DFT results

C on O's site with added H near the interface of amorphous Al2O3 on β-Ga2O3(-201), 3.4 Å into the β-Ga2O3 from interface 1
functional: HSE06 hybrid DFT
remark: one site in one model; this method missed its lab check
Fermi contact term of the C-13 hyperfine interaction on the highest-spin-density atom, charge state +2: 81.0 MHz